- m-zirconium(IV) oxide, N–Ta complex (N$_\text{O}$–Ta$_\text{Zr}$), net charge 0, oxygen site of coordination number 4, defect symmetry C1: PBEsol at r2SCAN's lattice length of the defect's N-Ta bond 1.991 Å